Al5As4Sb (I-4), +0.75% uniaxial strain along [001] by PBEsol → m_h* (harmonic average over directions) 0.234 m₀, E(ε) − E(0) 0.272 meV per atom, applied uniaxial stress (σ > 0 for tension) 0.511 GPa
n = 2 Ruddlesden–Popper Ba₃Hf₂S₇, +2.4% shear strain between [110] and [001] by PBEsol → m_h* (harmonic average over directions) 0.756 m₀, E(ε) − E(0) 1.128 meV per atom, shear component of the stress tensor 0.594 GPa
lithium magnesium iron oxide LiMgFeO₃ (Imm2) by r2SCAN-L (remark: doubtful) → m_h* (harmonic average over directions) 1.614 m₀
beryllium cadmium tin oxide BeCdSnO₄ (I4̄) by HSE06 (remark: doubtful) → m_h* (harmonic average over directions) 2.108 m₀
Tl₄HClBr₂ (P2/m), on the lattice of Cs4HClBr2 by r²SCAN (remark: doubtful) → m_h* (harmonic average over directions) 1.432 m₀
Al5GaP5As (Pmm2), +2.25% shear strain between [001] and [010] by PBEsol → m_h* (harmonic average over directions) 0.318 m₀, E(ε) − E(0) 1.925 meV per atom, shear component of the stress tensor 1.319 GPa
magnesium gallium oxide Mg₃Ga₂O₆ (R3m), on the lattice of Mg3In2O6 by HSEsol (remark: doubtful) → m_h* (harmonic average over directions) 2.776 m₀
Cu2ZnO4 (I41/a), -1.2% biaxial strain in the (001) plane by PBEsol (remark: doubtful) → m_h* (harmonic average over directions) 3.338 m₀
WMo₃S₂Te₆ (Imm2), +1.5% biaxial strain in the (010) plane by r2SCAN+rVV10 → m_h* (harmonic average over directions) 1.165 m₀, average in-plane stress (tensile positive) 2.528 GPa
aluminum silicide Al₆Si₅ (R3̄c), +2% uniaxial strain along [0001], other dimensions held by r²SCAN → m_h* (harmonic average over directions) 0.354 m₀, E(ε) − E(0) 4.175 meV per atom, applied uniaxial stress (σ > 0 for tension) 3.416 GPa
C₂₄H₁₄N₂O₂S₂ (P2₁/c) by LDA (remark: doubtful) → m_h* (harmonic average over directions) 2.374 m₀
W3Se2Te4 (P3m1), +1.6% uniaxial strain along [1-100], other dimensions held by rev-vdW-DF2 → m_h* (harmonic average over directions) 0.651 m₀, E(ε) − E(0) 2.726 meV per atom, applied uniaxial stress (σ > 0 for tension) 2.243 GPa
C5H4N2O3Te2 (P-1) by mTASK → m_h* (harmonic average over directions) 3.022 m₀
orthorhombic tridymite (SiO₂) (C222₁), +3.6% shear strain between [001] and [100] by N12 (remark: doubtful) → m_h* (harmonic average over directions) 1.969 m₀
barium tantalum oxide BaTa₂O₆ (C2/m) by r²SCAN (remark: doubtful) → m_h* (harmonic average over directions) 1.315 m₀
Bi₃SbSTe₅ (R3m) by rev-vdW-DF2 → m_h* (harmonic average over directions) 0.196 m₀